## bare amorphous InGaZnO4, C atom (bonded to 3 H and Si; C-Si 1.85 Å) of intact adsorbed SiMe3(NHSiMe3), coverage 0.86 per nm²
r2SCAN on r2SCAN+rVV10 geometries results
remark: one small patch, and a learned potential made the glass; a bond of the surface opens
ground-state q_Bader(C): -0.86 e
Bader charge on C in the core-hole state, including the charge of the hole: -1.49 e
ΔN_Bader of the adsorbate (core-hole state minus ground state, overestimates charge transfer): 0.10

## Σ9 (114)[1-10] symmetric tilt grain boundary in diamond-cubic C
DFT (PBEsol) results
remark: not checked against measurements; a lower structure may exist
grain boundary energy: 2.365 J m⁻²

## t-HfO₂, iron interstitial defect
HSE06 hybrid DFT results
remark: a lower state may be missing; a further charge may be stable; this method missed its lab check
maximum stable charge state: 6 e
lowest charge state that is stable: 0.00 e

## hydrogen-covered silicon (001)-2×1 surface containing rebonded SB steps, reaction BH3(g) + H* → BH2* + H2(g) (exchange with a surface group; the two bonds swap partners) at a surface Si atom that is rebonded to a step, 4.73 nm² slab cell
ωB97M-V//r2SCAN+rVV10 with a CCSD(T) cluster correction results
remark: not checked against measurements; other bonds change too
reaction energy after desorption of the gaseous product, relative to the separated reactants: -0.54 eV
reaction energy excluding product desorption (separated reactants to adsorbed products): -0.59 eV
E_des of the gaseous product: 0.06 eV

## amorphous In2O3, In atom (bonded to 6 O; 2.71 Å from the defect) at interstitial H (charge -1; as a hydroxyl; nearest metals In at 2.6 Å, In at 2.7 Å, In at 2.7 Å, In at 2.8 Å and In at 2.9 Å)
r2SCAN meta-GGA results
remark: such values missed their lab check, which had only other elements; a learned potential made the glass; it may ionize in a larger cell; metals trap two of the electrons, and in HSE06 such forms are almost never as stable as charge +1
¹¹⁵In NQCC (C_Q): 247 MHz
EFG asymmetry parameter η: 0.80

## a shorted capacitor of polar (Pca21) Hf0.5Zr0.5O2 (111) between Mo(111) electrodes, 6 cation planes thick, ordered alloy, bcc Mo strained to fit the film, abrupt single-domain model, polarization counted from cubic fluorite
TASK on r2SCAN+rVV10 geometries results
remark: the same calculation in r2SCAN+rVV10 missed its lab check; the electrode is strained by up to 7.2%; includes any change in the interface's bonding
Φn(P away from electrode) − Φn(P toward electrode): -0.37 eV

## electron-induced dipolar dissociation of gaseous AlH(NH₂) into H⁻ and Al(NH₂)⁺
CCSD(T)//ωB97X-D3(BJ) results
remark: not checked against measurements
thermochemical threshold at 0 K: 9.50 eV

## bare Au(111) surface, ordered monolayer of the phosphonic acid C8H19O3P (R-PO(OH)2 → RPO3H* + ½ H2, R = octyl), molecules packed at 4.58 per nm², 1 to a cell
rev-vdW-DF2 results
remark: this kind of calculation missed its lab check; without the herringbone reconstruction
monolayer thickness (top atom of the uncoated surface to top atom of the molecules, excluding H): 11.3 Å

## bare C54-TiSi2(001), HfI4 adsorbed, 1.57 nm² cell
RPBE//r2SCAN+rVV10 results
remark: not checked against measurements; the slab has a lower form
adsorption energy for molecular (undissociated) adsorption, negative if favourable: -2.61 eV

## oxygen interstitial (O_i) in a-In-Ga-Zn-O with In:Ga:Zn = 2:3:1, site where it relaxes to a peroxide ion in the 0 charge state, with one O coordinated to In at 2.10 and 2.13 Å and the other to Ga at 1.91 Å and In at 2.33 Å
HISS results
remark: a learned potential made the glass; not checked against measurements, and a related check on crystals missed; one site in one model
Ec − ε(0/2−): 1.35 eV
ε(0/2−) − Ev: 2.36 eV

## amorphous Si3N4 with 4.3 NH2 and 4.3 NH per nm², reaction [C4H7O2]* + Hf(NMe2)4 → NMe2* + [C4H7O2]Hf(NMe2)3 (Hf(NMe2)4 = tetrakis(dimethylamido)hafnium) at a full inhibitor layer of butanoic acid (bound by nPrCOOH + NH2* → C4H7O2* + NH3; 4.3 per nm²), 1.16 nm² cell, gas at 10 Pa
transition-state theory on optB88-vdW//r2SCAN+rVV10 results
remark: not checked against measurements; from a constrained structure, not a true saddle; its edge-sharing tetrahedra may be unusually reactive; one patch of a glass that a learned potential made; the slab has a lower form; with estimated vibrations
Arrhenius activation energy at 250 °C, relative to the adsorbed state: 4.92 eV
log10 k_fwd (k_fwd in s⁻¹, adsorbed reactant) at 250 °C: -38.8
log10 of the reactive uptake coefficient at 250 °C: -49.1

## polar orthorhombic ZrO₂ (space group 29) with cation-site Gd at 6.25% and compensating O vacancies on 1.56% of the O sublattice, zero pressure, one Zr₃₀Gd₂O₆₃ SQS
DFT-LDA results
remark: not checked against measurements
cell length a: 5.216 Å
lattice constant b: 5.043 Å
unit-cell dimension along the c axis: 5.073 Å